[binary-encounter-Bethe (BEB) theory on Hartree-Fock orbitals with an ωB97M-V threshold] gaseous RuF(OH), name: fluoro(hydroxo)ruthenium (remark: not checked against measurements; Hartree-Fock's electronic state may differ from DFT's): electron-impact ionization rate coefficient (Maxwellian electrons, kT = 2 eV) = 9.3e-17 m³/s, electron-impact ionization rate coefficient (Maxwellian electrons, kT = 3 eV) = 8.9e-16 m³/s, electron-impact ionization rate coefficient (Maxwellian electrons, kT = 5 eV) = 6.8e-15 m³/s, electron-impact ionization rate coefficient (Maxwellian electrons, kT = 10 eV) = 4.1e-14 m³/s
[HSE06] a regular In-O bond near the interface of amorphous HfO2 on amorphous In3GaZn2O8, 2.3 Å into the amorphous In3GaZn2O8 from interface 1, total charge 0, reaction: among the atoms of In-O + HF, a step that breaks O-H and forms O-H (remark: one path at one site in one model; not checked against measurements): reaction energy (final less initial state) = 0.43 eV
[r2SCAN+rVV10] TiCl₄ on an initially clean (100) surface of Si₀.₅Ge₀.₅ with tilted (buckled) dimers in a p(2×2) arrangement, associative (non-dissociative) adsorption at 0.82 nm⁻² (remark: partly dissociated, with a bond stretched by over 18%; one random arrangement of the alloy; at best metastable, as a reacted form is lower in r2SCAN+rVV10): shortest bond from adsorbate Ti to surface Ge = 2.63 Å, shortest bond from adsorbate Cl to surface Ge = 2.34 Å, shortest bond from adsorbate Cl to surface Si = 2.18 Å, largest change in Ti-Cl bond length on adsorption = 0.404 Å
[ωB97M-V//ωB97X-D3(BJ)] gaseous NiBr, name: nickel monobromide (remark: a ground state's spin is unsure): Ni 4s share of the extra electron's orbital in the relaxed anion = 69 %, Br 4p share of the extra electron's orbital in the relaxed anion = 12 %, share of the extra electron's orbital in the relaxed anion that lies outside the free atoms' occupied shells = 15 %, root-mean-square radius of the extra electron's orbital in the relaxed anion = 2.2 Å
[LDA] wurtzite-structure AlN containing 12.5 at.% beryllium and 12.5 at.% hafnium relative to total cations, single-domain, fully relaxed Al₃₆Be₆Hf₆N₄₈ supercell, one special quasi-random structure (remark: not checked against measurements): elastic constant C11 = 342 GPa, elastic constant C12 = 150 GPa, elastic constant C13 = 133 GPa, elastic constant C33 = 274 GPa, elastic constant C44 = 108 GPa
[r2SCAN with spin–orbit coupling + Boltzmann transport] HfIr3 in Pm-3m (remark: the same calculation in r2SCAN missed its lab check): electron mean free path at 295 K, as ρλ over the phonon-limited resistivity = 6.83 nm, current-weighted electron mean free path at 295 K = 8.43 nm
[scalar-relativistic r2SCAN] an isolated pair of neutral He and Se atoms, lowest electronic state found, positive if the Se end is positive: dipole moment (0.3 Å apart) = -0.51 D, dipole moment (0.35 Å apart) = -0.65 D, dipole moment (0.4 Å apart) = -0.82 D, dipole moment (0.45 Å apart) = -1.01 D, dipole moment (0.5 Å apart) = -1.17 D, dipole moment (0.6 Å apart) = -1.32 D
[harmonic transition-state theory on RPBE//rev-vdW-DF2] surface reaction CCHCHCHC_ads → CCHCHCC_ads + H_ads on single-crystal Ir(211): log10 of the forward rate constant in s⁻¹ (200 °C) = 5.0, log10 of the forward rate constant in s⁻¹ (300 °C) = 6.5, log10 of the forward rate constant in s⁻¹ (400 °C) = 7.5, log10 of the backward rate constant in s⁻¹ (300 °C, per site at unit coverages) = 4.4